Simulation summary

compound; symmetry; case; theory; remark; result
ordered GaAs0.25P0.75; P-43m; -; PBE0@PBE; -; calculated smallest valence-to-conduction band gap at the same k-point 2.579 eV
Pt3TiSSe7; P3m1; -; LDA; doubtful: it includes the strain energy of another functional's geometry; heat of formation -0.61 eV per atom
HfSSe; -; sheet; LDA; -; average in-plane Young's modulus of the sheet 77.41 N/m
TaTiO4; I-4m2; -; PBE; -; "lattice constant a 3.928 Å; unit cell dimension c 9.895 Å; crystal density 6.369 g/cm^3; average distance from each atom to its closest neighbor 2.007 Å; minimum first-shell distance around O 2.000 Å; maximum first-shell O–neighbour separation r_max 2.097 Å"